{"compound": "wurtzite-type GaN with calcium substituted on 4.17% and niobium on 2.08% of the cation sites", "system": "stress-free, one Ga45Ca2NbN48 SQS, most favourable unconstrained ferroelectric reversal path identified in a cell of 48 f.u.", "method": "GGA-PBEsol", "remark": "not checked against measurements", "switching barrier [meV per formula unit]": 102.5}
{"compound": "loss of one I atom from adsorbed SiICH3 to the surface, forming SiCH3* and I*, on Si-terminated WSi2(112) in the tetragonal phase", "method": "RPBE//rev-vdW-DF2", "remark": "not checked against measurements", "reaction energy (each species adsorbed separately) [eV]": -0.42}
{"compound": "amorphous SiO2 with 4.1 OH/nm²", "system": "reaction toluidine → C7H8N* + H* (by N-H scission, opening one of the surface's Si-O bonds; toluidine = p-toluidine), slab cell with a surface area of 1.45 nm²", "method": "ωB97M-V//r²SCAN+rVV10", "remark": "not checked against measurements; one patch of a glass that a learned potential made; the slab has a lower form", "reaction energy (from the separated reactants to the adsorbed products) [eV]": -0.34}
{"compound": "an O vacancy near the interface of Al2O3 on Si(001)", "system": "1.4 Å into the amorphous Al2O3 from interface 1, the upper (001) face of Si against Al2O3, at a site bonded to 2 Al + 1 Si, Fermi level at the VBM of Si, against O2 molecules", "method": "HSE", "remark": "one site in one model; a nearby site is lower; a lower state of another sort isn't counted; not checked against measurements", "formation energy (charge 0) [eV]": 5.46}
{"compound": "surface reaction CH2CH_ads → C2H2_ads + H_ads on single-crystal Rh(111)", "method": "RPBE//rev-vdW-DF2", "remark": "not checked against measurements", "reaction energy (each species adsorbed separately) [eV]": -0.35}
{"compound": "GaInO4Zn", "space_group": "P2/m", "system": "As interstitial defect, no cation disorder, lowest-energy geometry found on the diffusion pathway", "method": "r²SCAN", "remark": "a rival form or path lies close; not checked against measurements", "relaxation volume (charge +3, Fermi level at the valence band top) [Å³]": 31.3, "relaxation volume (charge +3, Fermi level at the conduction band bottom) [Å³]": 40.8}
{"compound": "HfO2:Mg (Pca2₁, 3.12% cation-site substitution, 1.56% of O sites vacant for charge balance)", "system": "(111) epitaxial film, +2% biaxial strain, alloy modeled by one Hf31MgO63 SQS", "method": "r²SCAN+rVV10", "remark": "not checked against measurements", "mean static permittivity (at fixed strain)": 23.1, "static permittivity normal to the film (at fixed strain)": 21.6, "mean optical permittivity": 4.65, "static permittivity along the long axis a (at fixed strain)": 19.6, "static permittivity along b (at fixed strain)": 25.0, "static permittivity along the polar axis c (at fixed strain)": 24.6}
{"compound": "TiCl4 on unpassivated, bare Al(111)", "system": "adsorbed without dissociation, 0.91/nm²", "method": "r²SCAN+rVV10", "deformation energy of the surface [eV]": 0.27, "deformation energy of the adsorbate [eV]": 3.26, "interaction energy of the deformed adsorbate and surface [eV]": -4.66, "nonlocal dispersion term of the adsorption energy [eV]": -0.45, "zero-point energy change on adsorption [eV]": 0.00, "highest harmonic wavenumber of the adsorbate [cm-1]": 375}
{"compound": "SiO2 on Si0.5Ge0.5(001) strained to Si", "system": "Si dangling bond (backed by two Si and one Ge, a model of the Pb1 centre) near the interface, 1.0 Å into the Si0.5Ge0.5 from interface 1, total charge 0, reaction: Si-H → bare Si + H in a nearby bond", "method": "RPBE + transition-state theory with a kT/h prefactor", "remark": "one path at one site in one model; the same calculation in HSE06 missed its lab check", "log10 of the zero-point-corrected forward rate per second (at 125 °C)": -16.5, "log10 of the zero-point-corrected forward rate per second (at 400 °C)": -4.3, "log10 of the zero-point-corrected reverse rate per second (at 125 °C)": 6.5, "log10 of the zero-point-corrected reverse rate per second (at 400 °C)": 9.4}
{"compound": "pseudomorphic Nb on bare TiC(100)", "system": "1 monolayer", "method": "r²SCAN+rVV10", "work function [eV]": 4.18, "shortest distance from the first layer to substrate C [Å]": 2.05, "Bader charge per atom of the first layer [e]": 0.28, "magnitude of the top layer's Hirshfeld spin moment per atom [μB]": 0.71, "top layer's d-band centre relative to the Fermi level [eV]": 0.84}
{"compound": "inward diffusion of H at the Pd(111) surface", "system": "1.7 H atoms/nm², from its most stable site on the surface to that up to 2.15 Å deep", "method": "RPBE on rescaled rev-vdW-DF2 geometries", "overall barrier (without zero-point energy) [eV]": 0.34}
{"compound": "missing O atom near the interface of amorphous Al2O3 with amorphous In3GaZn2O8", "system": "0.4 Å into the amorphous Al2O3 from interface 2, total charge +1, reaction: H in the O vacancy → the vacancy + H on a nearby anion", "method": "HSE06 + transition-state theory with a kT/h prefactor", "remark": "one path at one site in one model; not checked against measurements", "log10 of the zero-point-corrected forward rate per second (at 125 °C)": -6.9, "log10 of the zero-point-corrected forward rate per second (at 400 °C)": 1.4}
{"compound": "gaseous Rh(NH3)", "system": "name: amminerhodium", "method": "r²SCAN-D4//ωB97X-D3(BJ)", "remark": "not checked against measurements; more diffuse functions might bind the anion more; the ion is at best metastable; a dipole-bound anion wouldn't show in this basis", "adiabatic electron affinity [eV]": 0.41}
{"compound": "(CH3)3CNH adsorbed on the Hf/N-terminated HfN(100) surface", "method": "optB88-vdW//rev-vdW-DF2", "remark": "the same calculation in rev-vdW-DF2 missed its lab check; the program warned about an electronic state", "formation energy (against CH4(g), NH3(g) and H2(g)) [eV]": 1.07}
{"compound": "aqueous [Ta(C2F3O2)(OH)4(H2O)] complex", "system": "distorted octahedral, singlet, ligand bound by 1 carboxyl O; ligand, in any protonation state: trifluoroacetate", "method": "B3LYP-D4/C-PCM with no outer waters", "bond length from Ta to the ligand's carboxyl O [Å]": 2.198, "shortest bond length from Ta to hydroxide [Å]": 1.918, "longest bond length from Ta to hydroxide [Å]": 1.925, "bond length from Ta to water [Å]": 2.284}
{"compound": "gaseous TiCl4(NMe3)⁻", "system": "doublet, anion of: tetrachloro(trimethylamine)titanium", "method": "ωB97X-D3(BJ)", "Hirshfeld charge on the Ti atom [e]": 0.26, "least positive Hirshfeld charge on one Cl atom [e]": -0.36, "most positive Hirshfeld charge on one Cl atom [e]": -0.28, "Hirshfeld charge on the trimethylamine ligand [e]": -0.01, "Hirshfeld spin population on the Ti atom": 0.90, "lowest Hirshfeld spin population on one Cl atom": 0.00}
{"compound": "SiH3Cl adsorption complex on an isolated two-dimensional MoS2 single layer", "system": "adsorbed without dissociation, 0.72/nm²", "method": "RPBE-D3//r²SCAN+rVV10", "remark": "not checked against measurements", "adsorption energy (negative if bound) [eV]": -0.30}
{"compound": "an adlayer of atomic N on Si-terminated HfSi(210) (axes b < c < a)", "system": "1.07 nm² cell", "method": "optB88-vdW//rev-vdW-DF2", "remark": "not checked against measurements; the surface itself rearranges; at best metastable in rev-vdW-DF2; lies above a mixture of thinner and denser layers in rev-vdW-DF2", "mean formation energy per adsorbate (12.2 per nm², against N2(g)) [eV]": -1.12, "mean formation energy per adsorbate (13.1 per nm², against N2(g)) [eV]": -1.18}
{"compound": "bare RuAl(110) surface", "system": "B atom (in BCl2; bonded to 2 Cl, and to 2 Ru of the surface) of reacted BCl3 (split into BCl2 (on Ru) and Cl (on Al and Ru)), θ = 1.00 nm⁻²", "method": "RPBE ΔSCF on r²SCAN+rVV10 geometries", "remark": "not checked against measurements; other products may be lower", "core-level B 1s binding-energy shift (relative to B bonded to 3 Cl in gaseous BCl3, after adding the adsorbate-free surface's work function) [eV]": -4.54}
{"compound": "pseudomorphic Ta on Al(110)", "method": "GGA-PBEsol", "remark": "the same calculation in r2SCAN+rVV10 missed its lab check on wetting", "energy per atom to add monolayer 1 from the unstrained bulk metal (negative if it wets) [eV]": 1.23, "energy per atom to add monolayer 2 from the unstrained bulk metal [eV]": -0.04, "energy per atom to add monolayer 3 from the unstrained bulk metal [eV]": 0.25, "change in surface energy from the first monolayer, against the bulk metal [J/m²]": 1.72, "binding energy per atom of the first monolayer against free atoms (positive if bound) [eV]": 7.71, "energy per atom to bury the first monolayer under the substrate's top layer [eV]": -1.55}
{"compound": "NiAl", "space_group": "Pm-3m", "system": "randomly placed Al atoms on Ni sites, 2.8 per 100 lattice sites, or 6% of the Ni sites, atoms at rest, averaged over directions", "method": "PBEsol + Kubo-Greenwood", "remark": "not checked against measurements", "residual resistivity [μΩ cm]": 6.4, "residual resistivity per defect concentration [μΩ cm per % of sites]": 2.3}
{"compound": "gaseous RhCp(py)", "system": "name: (cyclopentadienyl)(pyridine)rhodium", "method": "ωB97X-D3(BJ)", "Hirshfeld charge on the Rh atom [e]": 0.34, "Hirshfeld charge on the cyclopentadienyl ligand [e]": -0.11, "Hirshfeld charge on the pyridine ligand [e]": -0.23}
{"compound": "reaction Ta(N(CH3)2)5* → Ta(CH3NCH2)(N(CH3)2)4* + H* on Si-terminated TaSi2(10-12)", "method": "harmonic transition-state theory on rev-vdW-DF2", "remark": "this method missed its lab check on barriers; the barrier may be too low, as DFT didn't follow the whole path", "log10 of the forward rate constant in s⁻¹ (200 °C)": 10.2, "log10 of the forward rate constant in s⁻¹ (300 °C)": 10.9, "log10 of the forward rate constant in s⁻¹ (400 °C)": 11.3, "log10 of the backward rate constant in s⁻¹ (300 °C, per site at unit coverages)": 10.0, "log10 of the reaction probability per collision from the gas (300 °C)": -0.1}
{"compound": "adsorbate-free amorphous HfO2", "system": "reaction Hf* + 4 CF3COOH(g) → Hf vacancy holding 4 H + Hf(CF3COO)4(g) at a top Hf atom (originally bonded to 5 O), A = 1.19 nm² per surface cell", "method": "r²SCAN+rVV10", "remark": "this method missed its lab check on which materials etch; one patch of a glass that a learned potential made", "overall reaction energy per atom removed [eV]": -3.33}
{"compound": "model 4 of SiO2 on polar 4H-SiC surfaces", "system": "C atom (bonded to 1 F at 1.39 Å and 3 C at 1.63 Å; bonded to the added F; 0.9 Å into the 4H-SiC from the interface at the Si face (0001) of 4H-SiC) at a C dangling bond (backed by three C, a C on a Si site of the top layer) with added F (charge 0; 0.2 Å into the 4H-SiC from the interface at the Si face (0001) of 4H-SiC) in a stack", "method": "HSE06 ΔSCF", "remark": "atoms' shifts narrowly missed their lab check; one small model of the interface", "core-level C 1s binding-energy shift (relative to the same atom without the defect) [eV]": 2.17}
{"compound": "W(C2H5)F3 adsorbed on the W(110) surface", "method": "rev-vdW-DF2", "C-C bond length within the adsorbate [Å]": 1.53, "longest W-F bond length within the adsorbate [Å]": 2.08}
{"compound": "amorphous InZnO_x (In/Zn = 2/1)", "system": "Zn atom (bonded to 5 O; 2.59 Å from the defect) at interstitial H (charge -1; as a hydroxyl; nearest metals Zn at 2.5 Å, Zn at 2.6 Å, In at 2.6 Å, In at 2.6 Å and In at 2.8 Å)", "method": "r²SCAN", "remark": "such values missed their lab check; a learned potential made the glass; it may ionize in a larger cell; metals trap two of the electrons, and in HSE06 such forms are almost never as stable as charge +1; includes a lasting rearrangement of the glass", "quadrupole coupling C_Q of ⁶⁷Zn [MHz]": -3.1, "field-gradient asymmetry η": 0.11}
{"compound": "gaseous AlH(OSiH3)", "system": "name: hydrido(siloxo)aluminium", "method": "B2GP-PLYP-D3(BJ)//ωB97X-D3(BJ)", "remark": "not checked against measurements", "vertical ionization energy [eV]": 7.90, "adiabatic ionization energy [eV]": 6.94, "vertical electron affinity [eV]": 0.81, "adiabatic electron affinity [eV]": 1.20, "anion vertical detachment energy [eV]": 1.73}
{"compound": "gaseous IrO⁻", "system": "triplet, anion of: iridium monoxide", "method": "ωB97M-V//ωB97X-D3(BJ)", "remark": "the singlet is spin-contaminated, so the true gap is probably about twice this", "electronic energy of the singlet relative to the triplet [eV]": 0.31}
{"compound": "Si-Si bond cleavage in SiH(SiH3)2-SiH3 (a cluster model of silicon) by OH⁻ in aqueous solution", "system": "associative pathway, 3 additional explicit waters, etchant concentration 1 mol/L", "method": "DLPNO-CCSD(T)/CBS//B3LYP-D4 plus ωB97M-V/SMD solvation", "remark": "this method missed its lab check", "Gibbs energy of the reactant complex relative to the separated reactants (25 °C) [kJ/mol]": 36.1, "Gibbs energy of the first transition state relative to the separated reactants (Si-O forms, 25 °C) [kJ/mol]": 59.3, "Gibbs energy of the first intermediate relative to the separated reactants (adduct, 25 °C) [kJ/mol]": 42.6, "Gibbs energy of the second transition state relative to the separated reactants (Si-Si breaks, 25 °C) [kJ/mol]": 71.8, "Gibbs energy of the second intermediate relative to the separated reactants (with the bond broken and a new group on the center, 25 °C) [kJ/mol]": 52.4, "Gibbs energy of the third transition state relative to the separated reactants (H transfer, 25 °C) [kJ/mol]": 54.6}
{"compound": "Si(110), with one H on each top Si atom", "system": "band of the Si-H stretch of SiH bonded to three Si (one mode per cell) at the reacting site before the step Si-H* + HfCl4 → Si-HfCl3* + HCl, 1.3 nm² cell", "method": "rev-vdW-DF2", "mean length of the stretching bonds [Å]": 1.508}
{"compound": "gaseous Si(O)H", "system": "name: hydridooxosilicon", "method": "PBE0-D3(BJ)//ωB97X-D3(BJ)", "remark": "not checked against measurements", "vertical ionization energy [eV]": 9.91, "adiabatic ionization energy (the cation is rearranged) [eV]": 6.38, "vertical electron affinity [eV]": 1.64, "adiabatic electron affinity [eV]": 1.89, "anion vertical detachment energy [eV]": 2.00}